Computed values

Q: What does DFT-HSE06 give for Pb3CdSSe3 in R3m?
A: The theoretical electronic band gap is 0.99 eV.

Task: estimate the GW (G0W0@r2SCAN) result for Al4Se3S3 in Cm (+1% uniaxial strain along [001], other dimensions held).
Answer: theoretical electronic band gap 2.68 eV

Q: What does mTASK give for Ra2AuInO4 in P4/mmm (+0.75% biaxial strain in the (110) plane)?
A: The theoretical electronic band gap is 2.41 eV.

Q: What does DFT-PBEsol give for InGa2N2As in P3m1?
A: The Debye temperature ΘD from the average sound velocity is 348.6 K.

Q: What does DFT-r2SCAN give for Cs2Sn2O3 in R-3m?
A: The CBM effective mass is 0.32 mₑ.

Q: What does LAK give for AlP in Cmc21?
A: The theoretical electronic band gap is 2.66 eV.
When AlP (F-43m) is measured, the band gap is 2.45 eV (300 K, indirect).

Task: estimate the DFT-r2SCAN result for PdCoO2 delafossite (remark: doubtful: two programs disagree under PBEsol).
Answer: lattice parameter c 17.76 Å and mean distance between the palladium site and the 2 closest atoms 1.998 Å
Measurements on PdCoO2 (R-3m) find a = 2.83, c = 17.743 Å (delafossite).

Q: What does DFT-r2SCAN give for AuCrS2 in R-3m (+1% biaxial strain in the (10-10) plane)?
A: The highest Γ-point phonon frequency of the simulation cell is 416.1 cm-1, the maximum site-projected spin moment is 2.880 Bohr magnetons, the total energy per atom referenced to zero strain is 2.744 meV per atom and the half-trace of the in-plane stress tensor (compression negative) is 2.262 GPa.

Q: What does PBEsol+SOC give for Co4Ni2AlIn5 in I4/mmm (remark: doubtful: it includes the strain energy of another functional's geometry)?
A: The alloy formation enthalpy from the P4/mmm parent compounds Co2NiAl3 and Co2NiIn3 is 24.59 meV per atom.

Task: estimate the r2SCAN+D3(BJ) result for C2HgN2Te2 in P21/c (remark: doubtful: it relaxed to a cell whose proportions differ from the given one's by over 8%; without LO-TO splitting).
Answer: ω_max(Γ) 2183 cm-1

Q: What does DFT-PBEsol give for BaPdAgIn in R3m?
A: The resistivity ρ at 300 K is 20.7 μΩ·cm.

Q: What does r2SCAN-L give for Mg4LaCd in P4/mmm (remark: doubtful)?
A: The density of states within about 0.2 eV of the Fermi energy is 0.475 states/eV per atom.

Task: estimate the DFT-HSE06 result for Ga5PAs2Sb2 in Imm2 (remark: without LO-TO splitting).
Answer: ω_max(Γ) 341 cm-1

Q: What does DFT-PBEsol give for SnGe in Imm2 (+3.38% shear strain between [010] and [100]) (remark: without LO-TO splitting)?
A: The ω_max(Γ) is 245 cm-1.

Task: estimate the SevenNet-l3i5 (machine-learned potential) result for GeHfO4 in C2221 (remark: without LO-TO splitting).
Answer: ω_max(Γ) 987 cm-1

Task: estimate the WC result for IrPt in Pm-3m.
Answer: density of states within about 0.2 eV of the Fermi energy 1.524 states/eV per atom and Fermi-surface average of vF 3.437 10⁵ m/s